Simulation summary

Si3N4/Si(001), N atom (bonded to 3 Si at 1.71 to 1.79 Å; 4.9 Å from the defect's centre; 0.2 Å into the amorphous Si3N4 from the interface) at interstitial H (charge -1; 0.8 Å into the Si from the interface) in a stack | PBEsol ΔSCF on HSE06 geometries (remark: atoms' shifts narrowly missed their lab check; one small model of the interface) | XPS binding-energy shift of N 1s from the same atom's defect-free value -0.25 eV | N 1s ΔBE, initial-state part (with defect minus without, same atom) -0.30 eV | final-state contribution to the N 1s core-level shift relative to the same atom without the defect 0.05 eV
Si2N2O [Cmc21], vacancy of N, charge +3, atom: N with 4 Si at 1.79 to 2.04 Å, 4.5 Å from the defect | HSE06 ΔSCF on r2SCAN geometries (remark: such values missed their lab check; metastable, as the same atoms form a lower defect; a lower, rearranged state exists) | N 1s binding energy shift with respect to the pristine bulk 2.68 eV
wurtzite gallium mononitride [P63mc], point defect Au_i, charge +1, atom: N with 3 Ga at 1.90 to 2.04 Å and 1 Au at 1.97 Å, 2.0 Å from the defect | PBEsol ΔSCF on r2SCAN geometries (remark: such values missed their lab check) | N 1s binding energy shift with respect to the pristine bulk 0.09 eV
α-cristobalite SiO2(101) slab with single (Q3) silanols at a coverage of 4.9 nm⁻², N atom (in C4H13N2OV; bonded to 2 C and V; one of 2 alike) of the adsorbed product of the step O-V(NMe2)3* + H2O → O-V(NMe2)2(OH)* + HNMe2 (earlier: V(NMe2)4 binds at O-H and loses NMe2 as HNMe2), coverage 0.61 per nm² | PBEsol ΔSCF on r2SCAN+rVV10 geometries (remark: not checked against measurements; the product may have lower forms) | nitrogen 1s core-electron binding energy shift (ΔCEBE) from N bonded to 3 H in gaseous NH3 -1.29 eV
bare (110) face of NiAl, N atom (in a molecule with no bond to the surface; bonded to 2 C and Ta; N-C 1.45 Å, N-Ta 1.97 Å) of intact adsorbed Ta(NMe2)5, coverage 1.08 per nm² | PBEsol ΔSCF on r2SCAN+rVV10 geometries (remark: not checked against measurements; the hole is probably overscreened in this small cell; a charge-transfer final state, so the main line may lie higher) | core-level N 1s binding-energy shift (relative to N bonded to 2 C and Ta in gaseous Ta(NMe2)5, 1.45, 1.45 and 1.98 Å from its heavy neighbours, after adding the adsorbate-free surface's work function) 0.23 eV
bare Ir(111), N atom (bonded to 2 C and Zr; one of 2 alike) of intact adsorbed Zr(NEtMe)4, coverage 0.63 per nm² | RPBE ΔSCF on r2SCAN+rVV10 geometries (remark: not checked against measurements) | core-level N 1s binding-energy shift (relative to N bonded to 2 C and Zr in gaseous Zr(NEtMe)4, after adding the adsorbate-free surface's work function) 0.14 eV
bare (111) face of Cu2O, N atom (in C6H16NSi; bonded to 2 C and Si, and to Cu of the surface) of reacted SiH3(NiPr2) (split into C6H16NSi (on Cu and O) and H (on Cu)), coverage 0.81 per nm² | r2SCAN ΔSCF on r2SCAN+rVV10 geometries (remark: not checked against measurements; another termination may be more stable; the surface is metastable, as it has a lower form; includes a rearrangement of the slab; other products may be lower) | N 1s core-level shift (CLS) referenced to N coordinated by 2 C and Si in gas-phase SiH3(NiPr2) 0.95 eV | initial-state term of the N 1s core-level shift versus N with 2 C and Si neighbours in SiH3(NiPr2) vapour 2.83 eV | ΔBE_final(N 1s) vs. gas-phase SiH3(NiPr2), N with 2 C and Si neighbours -1.88 eV
zinc-blende ZnS(110) at one H2S per top Zn, of which 1/3 have split into SH and H, N atom (in C6H7N; bonded to 2 H and C, and to Zn of the surface; donating an H bond to S) of reacted aniline (bonded to the surface, from which H2S came loose), coverage 0.82 per nm² | r2SCAN ΔSCF on r2SCAN+rVV10 geometries (remark: not checked against measurements; the surface is metastable, as it has a lower form; other products may be lower) | N 1s binding energy shift relative to N bonded to 2 H and C in gas-phase aniline -0.54 eV | initial-state part of the N 1s shift (relative to N bonded to 2 H and C in gaseous aniline) 1.33 eV | final-state (screening) part of the N 1s shift (relative to N bonded to 2 H and C in gaseous aniline) -1.87 eV
fully strained Al0.25Ga0.75N on (0001) GaN, N atom (bonded to 4 Ga at 1.88 to 1.98 Å; 3.2 Å from the defect's centre; 1.6 Å into the GaN from the interface at the Ga face (0001) of GaN) at an N vacancy with added F (charge +2; 1.6 Å into the GaN from the interface at the Ga face (0001) of GaN) in a stack | PBEsol ΔSCF on HSE06 geometries (remark: atoms' shifts narrowly missed their lab check; one small model of the interface; the alloy is an ordered stand-in) | XPS binding-energy shift of N 1s from the same atom's defect-free value 0.82 eV | N 1s ΔBE, initial-state part (with defect minus without, same atom) 0.85 eV | final-state contribution to the N 1s core-level shift relative to the same atom without the defect -0.03 eV
bare Rh(111) surface, N atom (bonded to 2 C and Ta, and to Rh of the surface; one of 3 alike) of intact adsorbed Ta(NMe2)5, coverage 1.01 per nm² | r2SCAN ΔSCF on r2SCAN+rVV10 geometries (remark: not checked against measurements; at best metastable, as a reacted form is lower) | core-level N 1s binding-energy shift (relative to N bonded to 2 C and Ta in gaseous Ta(NMe2)5, a mean over 5 such atoms, after adding the adsorbate-free surface's work function) 0.63 eV | initial-state part of the N 1s shift (relative to N bonded to 2 C and Ta in gaseous Ta(NMe2)5, a mean over 5 such atoms, after adding the adsorbate-free surface's work function) 2.93 eV | final-state (screening) part of the N 1s shift (relative to N bonded to 2 C and Ta in gaseous Ta(NMe2)5, a mean over 5 such atoms, after adding the adsorbate-free surface's work function) -2.30 eV
amorphous Al2O3 with a surface OH density of 7.2 nm⁻², N atom (bonded to 2 C and Hf; one of 3 alike) of intact adsorbed Hf(NEtMe)4, coverage 0.45 per nm² | HSE06 ΔSCF on r2SCAN+rVV10 geometries (remark: not checked against measurements; one small patch, and a learned potential made the glass; the surface is metastable, as it has a lower form; at best metastable, as a reacted form is lower) | EB(N 1s) − EB(N 1s of N bonded to 2 C and one Hf in gaseous TEMAH) 0.12 eV
TiN(111) with a full NH adlayer extending the nitrogen sublattice, N atom (in F2HN, which has no bond to the surface; bonded to H and 2 F; donating an H bond to N) of reacted NF3 (split into F2HN (with H from the slab, with no bond to the surface) and F (on Ti)), coverage 1.08 per nm² | r2SCAN ΔSCF on r2SCAN+rVV10 geometries (remark: not checked against measurements; an idealized termination; other products may be lower; a charge-transfer final state, so the main line may lie higher) | work-function-corrected N 1s binding energy shift vs. N with 3 bonded F neighbours in NF3 vapour (Φ of the adsorbate-free surface added) -9.25 eV | final-state (FS) term of the N 1s CLS (ref. N bound to 3 F in NF3 gas, adsorbate-free surface WF added) -4.24 eV
bare β-Ga2O3(010), N atom (in C6H18HfN3; bonded to 2 C and Hf) of the adsorbed product of the step Hf(NMe2)4 → Hf(NMe2)3* + NMe2*, coverage 0.73 per nm² | PBEsol ΔSCF on r2SCAN+rVV10 geometries (remark: not checked against measurements; the surface is metastable, as it has a lower form; the product may have lower forms) | shift of the nitrogen 1s binding energy from that of nitrogen bonded to 2 C and one Hf in tetrakis(dimethylamino)hafnium vapour 0.94 eV
Al0.25Ga0.75N/SiO2 heterostructure formed on the polar surfaces of Al0.25Ga0.75N, N atom (bonded to 1 Al at 1.83 Å and 3 Ga at 1.96 to 2.06 Å; 2.8 Å from the defect's centre; 1.2 Å into the Al0.25Ga0.75N from the interface at the metal face (0001) of Al0.25Ga0.75N) at a Ga dangling bond (backed by three N) with added F (charge 0; 0.2 Å into the Al0.25Ga0.75N from the interface at the metal face (0001) of Al0.25Ga0.75N) in a stack | HSE06 ΔSCF (remark: atoms' shifts narrowly missed their lab check; one small model of the interface) | XPS binding-energy shift of N 1s from the same atom's defect-free value 0.41 eV
TiO2(110) (rutile, clean surface), N atom (in C6H18HfN3; bonded to 2 C and Hf, and to Ti of the surface; one of 2 alike) of reacted Hf(NMe2)4 (split into C6H18HfN3 (on O and Ti) and C2H6N (on Ti)), coverage 0.87 per nm² | PBEsol ΔSCF on r2SCAN+rVV10 geometries (remark: not checked against measurements; other products may be lower) | shift of the nitrogen 1s binding energy from that of nitrogen bonded to 2 C and one Hf in tetrakis(dimethylamino)hafnium vapour 0.88 eV
bare W(110) surface, N atom (bonded to N, and to 3 W of the surface) of intact adsorbed N2O, coverage 0.88 per nm² | RPBE ΔSCF on r2SCAN+rVV10 geometries (remark: not checked against measurements; at best metastable, as a reacted form is lower) | N 1s XPS BE shift (ref. N bonded to N in N2O gas, adsorbate-free surface WF added) -5.68 eV
bare Al(111), N atom (in C2H6N; bonded to 2 C, and to Al of the surface) of reacted Sn(NMe2)4 (split into C6H18N3Sn (on Al) and C2H6N (on Al)), coverage 0.91 per nm² | RPBE ΔSCF on r2SCAN+rVV10 geometries (remark: not checked against measurements; other products may be lower) | work-function-corrected N 1s binding energy shift (adsorbate-free surface Φ added) from N bonded to 2 C and Sn in tetrakis(dimethylamido)tin(IV) vapour -1.80 eV
Al2O3/Al0.25Ga0.75N(0001) stack, N atom (bonded to 3 Al at 1.81 to 1.82 Å; 0.0 Å from the defect's centre; 1.3 Å into the Al0.25Ga0.75N from the interface at the N face (000-1) of Al0.25Ga0.75N) at an N dangling bond (backed by three Al) (charge -1; 1.3 Å into the Al0.25Ga0.75N from the interface at the N face (000-1) of Al0.25Ga0.75N) in a stack | r2SCAN ΔSCF on HSE06 geometries (remark: atoms' shifts narrowly missed their lab check; one small model of the interface; the glass has partly ordered) | XPS binding-energy shift of N 1s from the same atom's defect-free value -2.86 eV
bare monoclinic HfO2(-111), N atom (bonded to 2 C and Hf, and to Hf of the surface; one of 2 alike) of intact adsorbed Hf(NEtMe)4, coverage 0.76 per nm² | PBEsol ΔSCF on r2SCAN+rVV10 geometries (remark: not checked against measurements) | EB(N 1s) − EB(N 1s of N bonded to 2 C and one Hf in gaseous TEMAH) -0.03 eV
bare Cu(111), N atom (bonded to 2 H and C, and to Cu of the surface; one of 2 alike) of intact adsorbed ethylenediamine, coverage 1.14 per nm² | PBEsol ΔSCF on r2SCAN+rVV10 geometries (remark: not checked against measurements) | core-level N 1s binding-energy shift (relative to N bonded to 2 H and C in gaseous ethylenediamine, a mean over 2 such atoms, after adding the adsorbate-free surface's work function) 0.05 eV
hydroxylated wurtzite-phase ZnO(10-10) carrying 3.0 terminal and 3.0 bridging OH with 3.0 co-adsorbed H2O per nm², N atom (in C8H25HfN4; bonded to H, 2 C and Hf; donating an H bond to O) of reacted Hf(NMe2)4 (turned into C8H25HfN4 (with H from the slab, on O)), coverage 0.75 per nm² | PBEsol ΔSCF on r2SCAN+rVV10 geometries (remark: not checked against measurements; other products may be lower) | shift of the nitrogen 1s binding energy from that of nitrogen bonded to 2 C and one Hf in tetrakis(dimethylamino)hafnium vapour 0.95 eV
bare cubic TaN(100), distorted, N atom (bonded to 2 C and Zr) of intact adsorbed Zr(NEtMe)4, coverage 0.65 per nm² | PBEsol ΔSCF on r2SCAN+rVV10 geometries (remark: not checked against measurements; the thin slab distorts; the surface is metastable, as it has a lower form; the slab is probably too thin, so it may be 0.4 eV off; the hole is probably overscreened in this small cell; a charge-transfer final state, so the main line may lie higher) | core-level N 1s binding-energy shift (relative to N bonded to 2 C and Zr in gaseous Zr(NEtMe)4, after adding the adsorbate-free surface's work function) -0.55 eV
h-boron nitride [P63/mmc], Va_N–Mg_B pair, at the measured lattice, charge -2, atom: N with 2 B at 1.38 Å and 1 Mg at 1.92 Å, 1.9 Å from the defect | PBEsol ΔSCF on r2SCAN geometries (remark: such values missed their lab check) | N 1s binding energy shift with respect to the pristine bulk -3.89 eV